Within r2SCAN+rVV10, AgReO2F4 (P-421m) is found to have an electron effective mass in the ab plane of 11 m₀.
BaLaCoNbO6 (P1) was studied in r2SCAN+U, where its electron effective mass along a direction 2° from [101] equals 1.4 m₀, its electron effective mass along a direction 15° from [011] equals 4.7 m₀ and its electron effective mass along a direction 12° from [11−1] equals 9.3 m₀.
ordered CuTe0.5Se1.5 (Cc) was studied in r2SCAN, where its electron mass parallel to the b-axis equals 0.47 m₀, its electron effective mass along a direction 6° from [100] equals 0.49 m₀ and its me* (6° from c*) equals 0.87 m₀.
NdO(NO3) (Pcca) was studied in r2SCAN+rVV10, where its me*[001] equals 5.9 m₀ and its electron m* (∥ a) equals 8.1 m₀.
Within r2SCAN+rVV10, RbAgTe (Pmma) is found to have an electron m* (∥ a) of 0.21 m₀, an electron mass parallel to the b-axis of 0.91 m₀ and a me*[001] of 1.0 m₀.
Within r2SCAN, LiBF4·H2O (Pnna) is found to have a me*[001] of 0.64 m₀, an electron m* (∥ a) of 0.65 m₀ and an electron mass parallel to the b-axis of 0.70 m₀.
Within r2SCAN, La6FeSn2S14 (P3) is found to have an electron effective mass in the ab plane of 36 m₀ and a me*[001] of 4.2 m₀.
Mg2B24C (P-4n2) was studied in r2SCAN, where its electron effective mass in the ab plane equals 0.61 m₀ and its me*[001] equals 0.27 m₀.